Crystal & System & Functional & Remark & E$_B$(Hf 4f7/2) (adsorbate-free surface E$_{vac}$ = 0, calibrated to one experimental line) [eV] \\
\hline
clean (001) face of HfO$_2$ in the monoclinic phase & surface Hf atom (bonded to 6 O, and to C of the adsorbate; 1.2 Å below the adsorbate-free surface's top heavy atom) beside intact adsorbed CO, adsorbed at a surface density of 0.95 × 10¹⁴ per cm² & r2SCAN ΔSCF on r2SCAN+rVV10 geometries & its lab check passed, but had no case like this; the surface is metastable, as it has a lower form; its calibration, in a metal, may not carry over; a bond of the surface opens; less sure for a transition metal in a compound & 21.86 \\